Within r2SCAN+SOC, AgAuS$_2$(010) [No. 12] (d$_{slab}$ = 5.4 Å) (remark: doubtful: it includes the strain energy of another functional's geometry) is found to have an E$_{surf}$ of 1.11 J/m2. Within MACE-MPA-0 (machine-learned potential), In-site Cd (next to 3 Ag and 9 In) in Ag$_3$In$_4$Sn [No. 156] (site fraction 1/16) is found to have an energy of substitution of -0.05 eV.